First-principles data

[PET-OMat-S (machine-learned potential)] trigonal ordered Sc₀.₅Al₀.₅N [P3m1]: volume = 13 Å³/atom